We ran DFT-r2SCAN on substitutional N on the C site (N(C)) (site 1 of 2) in 4H-SiC in P6_3mc (1/16 substitution) (remark: doubtful: it includes the strain energy of another functional's geometry) and found that its substitutional energy is 0.3 eV.

When Ca substituting for Sc in ScIn3O6 in R3 (1 in 4) is calculated with DFT-r2SCAN, the substitutional energy is 4.4 eV.

When substitutional Ga on the Ge site (Ga(Ge)) in ordered TiSi0.5Ge0.5 in Pmmm (at a (100) biaxial strain of -1.2% (ordered structure's axes), site fraction 1/8) is calculated with PW91 (remark: doubtful: it includes the strain energy of another functional's geometry), the substitutional energy is 0.1 eV.

When substitutional Li on the Na site (Li(Na)) in ilmenite BiNaO3 in R-3 (1/6 substitution) is calculated with optB88-vdW, the substitutional energy is 0.0 eV.

When substitutional S on the N site (S(N)) (next to 1 Al and 5 Sc) in ordered Sc0.75Al0.25N in I4/mmm (1/16 substitution) is calculated with WC (remark: doubtful: it includes the strain energy of another functional's geometry), the substitutional energy is 2.1 eV.

When substitutional Sn on the Al site (Sn(Al)) in Al4Ni3Co in Im-3m (1/16 substitution) is calculated with DFT-PBEsol, the substitutional energy is 1.5 eV.

We ran DFT-PBEsol on Sn substituting for Al (next to 6 Ni) in PtNi2CuAl6 in P3m1 (1 in 18) and found that its substitutional energy is 0.9 eV.

We ran PET-OMat-S (machine-learned potential) on substitutional Sc on the Zr site (Sc(Zr)) in Zr3Ge3N8 in R3 (1/6 substitution) and found that its substitutional energy is 1.2 eV.

When Si substituting for Ga (site 1 of 2) in Ga2InP3 in P3m1 (1 in 8) is calculated with DFT (LDA) (remark: doubtful: it includes the strain energy of another functional's geometry), the substitutional energy is 1.1 eV.

When substitutional B on the Si site (B(Si)) (next to 2 Ge and 2 Si) in Si2CGe in Pmm2 (1/16 substitution) is calculated with DFT-r2SCAN, the substitutional energy is -0.7 eV.

We ran DFT-PBE on substitutional N on the C site (N(C)) (next to 3 Nb and 3 Ta) in Nb2Ta2HfC5 in Cm (1/15 substitution) and found that its substitutional energy is -0.8 eV.

We ran RPBE on substitutional Sn on the In site (Sn(In)) in Al3GaInAs5 in R3m (1/4 substitution) (remark: doubtful: it includes the strain energy of another functional's geometry) and found that its substitutional energy is 0.9 eV.

When P substituting for S (site 3 of 4) in WMo3S8 in Pmm2 (1 in 16) is calculated with PET-OMAD-S+D3(BJ) (machine-learned potential), the substitutional energy is 1.5 eV.

We ran rVV10 on substitutional Ga on the Sn site (Ga(Sn)) in CdSnSeTe in R3m (1/7 substitution) and found that its substitutional energy is 0.2 eV.

When substitutional Cl on the Se site (Cl(Se)) (next to 3 Ga) in GaIn3Te2Se2 in P3m1 (1/8 substitution) is calculated with PBE+D3(BJ) (remark: doubtful), the substitutional energy is 0.1 eV.

When substitutional Al on the Sn site (Al(Sn)) (next to 3 Ge and 1 Sn) in Sn3Ge2Si in P3m1 (1/12 substitution) is calculated with DFT-PBE, the substitutional energy is 0.1 eV.

When substitutional In on the Al site (In(Al)) in Al2CdS4 in I4_1/amd (1/8 substitution) is calculated with rSCAN (remark: doubtful: it includes the strain energy of another functional's geometry), the substitutional energy is 1.4 eV.

When substitutional C on the N site (C(N)) (site 1 of 2) in β-Cr2N in P-31m (1/9 substitution) is calculated with DFT (LDA) (remark: doubtful: it includes the strain energy of another functional's geometry), the substitutional energy is 2.1 eV.

We ran DFT-PBE on Li substituting for Ni in B2 NiGa in Pm-3m (1 in 16) and found that its substitutional energy is 0.1 eV.

We ran DFT-PBEsol on substitutional Al on the Ge site (Al(Ge)) (6-fold site) in ordered Ge1.5Si1.5N4 in Imm2 (1/6 substitution) and found that its substitutional energy is -1.4 eV.

We ran DFT-PBEsol on substitutional Y on the Ca site (Y(Ca)) in cotunnite-type CaH2 in Pnma (1/8 substitution) (remark: doubtful: it includes the strain energy of another functional's geometry) and found that its substitutional energy is 0.5 eV.

We ran PBE+D3(BJ) on substitutional Ga on the Hg site (Ga(Hg)) in HgCdMgS3 in P3m1 (1/4 substitution) (remark: doubtful: it includes the strain energy of another functional's geometry) and found that its substitutional energy is -0.4 eV.

We ran DFT (LDA) on substitutional Br on the S site (Br(S)) (next to 3 Ta) in MoTaS4 in P-6m2 (1/16 substitution) (remark: doubtful: it includes the strain energy of another functional's geometry) and found that its substitutional energy is -0.3 eV.

We ran DFT-r2SCAN on Sb substituting for Se (site 6 of 6) in SnPt3S2Se6 in P3m1 (1 in 24) (remark: doubtful: it includes the strain energy of another functional's geometry) and found that its substitutional energy is 0.5 eV.